Crystal  Space group  System  Functional  Remark  Result
Ga vacancy near the HfO₂/GaN(0001) interface  -  d = 3.5 Å from interface 1 into GaN, (0001) Ga-face of GaN abutting HfO₂, NN: 4 N  TASK  one site in one model; a metastable level in HSE06; includes a wider rearrangement of the stack; a broken-symmetry spin state; the same calculation in HSE06 missed its lab check  transition level above valence band of GaN (+1/0) 1.16 eV
zinc-blende Si₀.₅Ge₀.₅  F4̄3m  substitutional phosphorus on the germanium site complexed with substitutional antimony on the silicon site, atomically ordered alloy, defect with charge q = 0  r²SCAN  such values missed their lab check; one k-point can split like atoms by about 0.3 eV  initial-state Si 2p binding-energy shift from the perfect crystal (mean over 3 atoms 2.6 Å from the defect's centre) 0.25 eV; initial-state Ge 2p binding-energy shift from the perfect crystal (mean over 3 atoms 3.8 Å from the defect's centre) 0.04 eV; initial-state Ge 2p binding-energy shift from the perfect crystal (mean over 2 atoms 3.9 Å from the defect's centre) 0.12 eV; initial-state Ge 2p binding-energy shift from the perfect crystal (mean over 3 atoms 4.3 Å from the defect's centre) -0.14 eV; initial-state Si 2p binding-energy shift from the perfect crystal (mean over 3 atoms 4.9 Å from the defect's centre) -0.03 eV; initial-state Si 2p binding-energy shift from the perfect crystal (one atom 6.3 Å from the defect's centre) -0.13 eV
chlorine substituting for oxygen in amorphous indium gallium zinc oxide (In:Ga:Zn = 1:4:1)  -  on a fourfold-coordinated O site with Ga (1.85, 1.90, 2.13 Å) and Zn (2.20 Å) neighbors in the pristine host  HISS  a learned potential made the glass; not checked against measurements; one site in one model  transition level below conduction band (+1/-1) 0.12 eV
a single Ru adatom at a B step (with a triangular microfacet), with Ni in every third site of its edge, of Ru(0001)  -  -  RPBE  the same calculation in r2SCAN+rVV10 missed its lab check on barriers; functionals disagree on its spin; the added element's arrangement is assumed  hopping barrier on the upper terrace 0.673 eV; hopping barrier along the step's foot 0.663 eV; barrier for descending the step by a hop, from its upper edge 0.558 eV; Ehrlich-Schwoebel barrier by a hop (descent saddle less terrace saddle) 0.147 eV
wurtzite AlN  P63mc  C on Al's site, net spin 0 μB at charge +1 and 1 μB at charge 0  HISS  this method missed its lab check  transition level above valence band (+1/0) 4.25 eV; transition level below conduction band (+1/0) 2.36 eV
TiSi(210) (Si/Ti termination) with one Ti atom 3.1 Å below the surface replaced by Si  -  cell axes ordered b < c < a, Si displaced from the lattice site after relaxation  r2SCAN+rVV10 on rescaled rev-vdW-DF2 geometries  the same calculation in rev-vdW-DF2 missed its lab check on pure metals; a host atom moved far off its site  substitution energy (Si taken from solid Si, Ti returned to solid Ti) 3.54 eV; segregation energy (from the like site 5.1 Å deep, negative if this site is favored) -0.77 eV
the reaction C2H4* → 2 CH2* on Si-terminated NiSi2(111) precovered with 15.6 Si per nm²  -  1.15 nm² cell  rev-vdW-DF2  this method missed its lab check on clean surfaces' barriers; the surface itself rearranges; an adsorbed state may be short-lived; the products may have a lower form, or attract  reverse activation barrier from the separately adsorbed products 1.52 eV
Ge(100)-(2×1), with one OH and one H on each dimer, and every OH on the same side of the row  -  C atom (in C2H5; bonded to 3 H and C) of reacted ZnEt2 (split into C2H6OZn (with OH from the slab, on O) and C2H5 (on Ge)), coverage 0.78 per nm²  r2SCAN ΔSCF on r2SCAN+rVV10 geometries  not checked against measurements; other products may be lower  core-level C 1s binding-energy shift (relative to C bonded to 3 H and C in gaseous ZnEt2) -1.18 eV; initial-state part of the C 1s shift (relative to C bonded to 3 H and C in gaseous ZnEt2) 0.44 eV; final-state (screening) part of the C 1s shift (relative to C bonded to 3 H and C in gaseous ZnEt2) -1.62 eV
bilayer of GaSe-type GaInS2 (S-Ga-In-S from the bottom) on GaSe-type GaInS2 (S-In-Ga-S from the bottom) sliding from AbbA BccB to AbbA CaaC stacking  -  stacking sequence read from the bottom up, capital letters denote anions  rev-vdW-DF2  the same calculation in r2SCAN+rVV10 missed its lab check  width of a shear domain wall (Frenkel-Kontorova model) 3.62 nm
reaction Ir(hfac)(CO)2* → Ir(CF3C(O)CC(CF3)O)(CO)2* + H* on Ir(211) precovered with 1.1 hfac per nm²  -  1.82 nm² cell, hfac: hexafluoroacetylacetonate  rev-vdW-DF2  -  C-H distance in the transition state (breaking bond) 1.53 Å; magnitude of the transition state's imaginary frequency (rigid slab) 918 cm-1; net Bader charge on the adsorbate in the transition state -0.68 e; zero-point correction to the forward barrier -0.15 eV
4H-CSi  -  substitutional mercury on the silicon site, 4H polytype, charge +1, spin 3/2, on the hexagonal site of Si, about C3v symmetry, nucleus: Si with 4 C at 1.86 to 1.88 Å, 1.86 Å from the atom with the most spin, mean of 3 alike, the lower in isotropic coupling's size of 2 such  DD-PBE0 on HSE06 geometries  the isotropic part lacks core polarization  isotropic ²⁹Si hyperfine coupling a 5.40 MHz; axial ²⁹Si hyperfine coupling b (A∥ = a + 2b) -0.27 MHz
In-Ga-Zn oxide (amorphous, 2:3:1 metal atomic ratio)  -  Zn atom (bonded to 5 O; 3.74 Å from the defect) at interstitial H (charge -1; as H on metal; nearest metals Ga at 1.5 Å, Ga at 2.5 Å, Ga at 2.7 Å, In at 2.9 Å and In at 3.2 Å)  r²SCAN  not checked against measurements; a learned potential made the glass; usually not the lowest form at this charge; without the cell's charged background, about 0.2 eV higher per unit of positive charge; with the core hole its sign may differ  initial-state Zn 1s binding-energy shift (relative to its element's mean in the defect-free film) -0.54 eV; initial-state Zn 1s binding-energy shift (relative to the same atom without the defect) -0.01 eV
a-InZnO (In:Zn = 5:1)  -  O atom (bonded to 4 In at 2.04 to 2.33 Å), non-defective cell, melt-quench realization 7  r2SCAN with semicore states  such values missed their lab check; a learned potential made the glass  quadrupole coupling C_Q of ¹⁷O 2.79 MHz
Cu on Si's site with added H near the interface of SiO2 on Si(001)  -  3.6 Å into the Si from interface 1  HSE  one site in one model; not checked against measurements  transition level above valence band of Si (0/-1) 0.65 eV
B₂Hf  P6/mmm  vacancy-mediated migration of rhenium, on the Hf sublattice, in a pair with one Hf vacancy  RPBE on r2SCAN geometries  not checked against measurements; may not be converged with the cell's size  solute-vacancy binding energy (positive if they attract) 0.77 eV
interfacial diffusion of Hf at the Rh(111)/α-quartz SiO₂(0001) coincidence interface with O termination  -  13:4 surface unit cells, twist angle 13.9°, in-plane strain in SiO₂ of -1.5% and -1.5%  GGA-PBEsol  the same calculation in r2SCAN missed its lab check; an idealized interface; metastable, as the host can rebuild around the defect  energy of the pair of substitutional Hf and a vacancy on Rh sites above the most stable state of Hf there 0.40 eV; energy of the Hf interstitial or interstitialcy above the most stable state of Hf there 0.20 eV
amorphous Ga-Zn oxide (Ga:Zn = 5:1)  -  Zn atom (bonded to 4 O at 1.98 to 2.02 Å), defect-free, quenched sample 8  r2SCAN with semicore states  such values missed their lab check; a learned potential made the glass  quadrupole coupling C_Q of ⁶⁷Zn 17.9 MHz
gaseous GaMe3(py)⁺  -  doublet, cation of: trimethyl(pyridine)gallium  ωB97X-D3(BJ)  -  largest C-Ga-N angle 108 degrees
amorphous In-Ga-Zn oxide (In:Ga:Zn = 4:1:1)  -  O atom (bonded to 2 In, 1 Ga and 1 Zn; to 2 In and 1 Ga without the defect; 1.76 Å from the defect) at an O vacancy holding one H (charge -1; as H on metal; the missing O was bonded to 2 In, 1 Ga and 1 Zn; nearest metals Zn at 2.0 Å, In at 2.2 Å, In at 2.3 Å, Ga at 2.5 Å and Ga at 3.3 Å)  r²SCAN  such values missed their lab check; a learned potential made the glass; it may ionize in a larger cell; metals trap two of the electrons, and in HSE06 such forms are almost never as stable as charge +1  quadrupole coupling C_Q of ¹⁷O -2.42 MHz; field-gradient asymmetry η 0.47
Pca2₁ Hf₀.₅Zr₀.₅O₂ with 6.25% Sc on cation sites and 3.12% H on anion sites  -  unstressed, one Hf₁₅Zr₁₅Sc₂O₆₂H₂ SQS, +P to −P along the lowest unconstrained path located, 32 f.u. switched  r2SCAN+rVV10  not checked against measurements  switching barrier 49.1 meV per formula unit
aminated (001) surface of monoclinic HfO₂ with 3.8 bridging NH₂ and 3.8 bridging OH groups per nm²  -  N atom (bonded to 2 C and Hf; one of 3 alike) of intact adsorbed Hf(NMe2)4, θ = 0.95 nm⁻²  HSE06 ΔSCF on r2SCAN+rVV10 geometries  its lab check passed, but had no case like this; the surface is metastable, as it has a lower form; at best metastable, as a reacted form is lower  core-level N 1s binding energy (from the vacuum level of the adsorbate-free surface, calibrated to one measured line) 401.93 eV
gaseous MgH(NEt2)  -  name: (diethylamido)hydridomagnesium  ωB97M-V//ωB97X-D3(BJ)  not checked against measurements; the ion is at best metastable  adiabatic electron affinity -0.03 eV; anion vertical detachment energy 0.73 eV
the reaction Pt(CH3)2(CO)2* → Pt(CH3)(CO)2* + CH3* on Si-terminated PtSi(011) (axes b < a < c) precovered with 5.7 Cl per nm²  -  1.58 nm² cell  harmonic transition-state theory on optB88-vdW//rev-vdW-DF2  the same calculation in rev-vdW-DF2 missed its lab check on clean surfaces' barriers; the surface itself rearranges; may be too fast, as any rise to the separated fragments isn't counted  log10 of the forward rate constant in s⁻¹ (200 °C) -8.3; log10 of the forward rate constant in s⁻¹ (300 °C) -4.8; log10 of the forward rate constant in s⁻¹ (400 °C) -2.4
aqueous conversion of [Hf(C7H4O3)(H2O)6]²⁺ (square antiprismatic, singlet, ligand bound by 1 carboxyl O and 1 phenolic O) to [Hf(C7H5O3)(OH)(H2O)5]²⁺ (dodecahedral, singlet, ligand bound by 2 carboxyl O, protonated at phenolic O)  -  balanced by liquid water; ligand, in any protonation state: salicylate  ωB97M-V/SMD//B3LYP-D4 with 12 explicit outer waters and a learned potential's vibrations  not checked against measurements; unsure by about 10 kJ/mol  standard Gibbs energy change at 25 °C 55.0 kJ/mol
wurtzite OZn  P6₃mc  substitutional nickel on the zinc site, net spin moment: 3 μB for charge +1, 2 μB for charge 0  HISS  such values missed their lab check  relaxation energy (charge +1, from the geometry of charge 0) 1.02 eV; Huang Rhys factor (charge +1, from the geometry of charge 0) 17; effective phonon energy (charge +1, along the +1/0 configuration coordinate) 57 meV; relaxation energy (charge 0, from the geometry of charge +1) 1.07 eV; Huang Rhys factor (charge 0, from the geometry of charge +1) 19; effective phonon energy (charge 0, along the +1/0 configuration coordinate) 53 meV
cubic SeZn  -  substitutional rhodium on the zinc site  HSE  -  emission width at 300 K (hole capture at charge -1) 0.34 eV
wurtzite-phase AlN in which 25% of the cations are replaced by magnesium and 25% by hafnium, with the substituents filling entire cation columns along the polar axis  -  relaxed lattice, Al₂₄Mg₁₂Hf₁₂N₄₈ simulation cell, single ferroelectric domain  r2SCAN+rVV10  -  clamped-ion piezoelectric constant e33 -0.33 C/m²; internal-strain part of the piezoelectric constant e33 3.34 C/m²; clamped-ion elastic constant C33 371 GPa
reaction Cu(iPr-amd)* → Cu(CH3CH(CH2)NC(CH3)NCH(CH3)CH3)* + H* on Al-terminated θ-CuAl2(001) precovered with 2.7 CH3CH(CH2)CH3 per nm²  -  1.83 nm² cell, iPr-amd: N,N'-diisopropylacetamidinate  harmonic transition-state theory on r2SCAN+rVV10//rev-vdW-DF2  the same calculation in rev-vdW-DF2 missed its lab check on clean surfaces' barriers; the surface itself rearranges; counts from the reactant's rearranged layer; the search may have missed a lower arrangement of the layer; may be too fast, as any rise to the separated fragments isn't counted  log10 of the reaction probability per collision from the gas (300 °C, if the layer doesn't block it) 0.0
hydrogen-covered GaN(0001)  -  neutral As atom on N's site, fractional H surface coverage 0.75, slab supercell with 1.05 nm² surface area per side  HSE06-D3(BJ)//r2SCAN+rVV10  r2SCAN+rVV10 missed its lab check; includes a rearrangement of the surface  segregation energy from the sixth atomic layer to the fourth atomic layer (negative if favourable) -0.35 eV
bare Cu2O(111)  -  etch step *Cu + *OH + HBr(g) → *Cu-Br + H2O(g) (HBr turning OH into H2O; once the site has reacted with 1 HBr), 1.24 nm² cell  rev-vdW-DF2//r2SCAN+rVV10  not checked against measurements; a barrierless path may exist; a higher saddle may lie on the way; the saddle covers only a later part of the step; the surface is metastable, as it has a lower form  activation barrier (from the adsorbed state) 0.25 eV; transition-state energy (relative to the separated reactants) -0.53 eV; overall barrier (largest rise from any state to a later one, desorption included) 0.62 eV
reaction SiCH3* → CH3* + Si* on Si-terminated IrSi(011) (axes b < a < c) precovered with 12.7 Si per nm²  -  surface cell area 1.57 nm²  RPBE//rev-vdW-DF2  not checked against measurements; the surface itself rearranges  reaction energy (each species adsorbed separately) -0.34 eV
gaseous Fe(CO)3(PH3)  -  name: tricarbonyl(phosphine)iron  binary-encounter-Bethe (BEB) theory on G0W0 levels//ωB97X-D3(BJ)  not checked against measurements; a ground state's spin is unsure  total electron-impact ionization cross section at 50 eV 16.5 Å²; total electron-impact ionization cross section at 70 eV 18.1 Å²; total electron-impact ionization cross section at 100 eV 18.3 Å²; total electron-impact ionization cross section at 200 eV 15.6 Å²; total electron-impact ionization cross section at 500 eV 9.82 Å²; total electron-impact ionization cross section at 1000 eV 6.14 Å²